DFT results

PbHg4Se5 (lead mercury selenide) (#44) / HSE06@PBE / calculated bandgap energy: 1.0 eV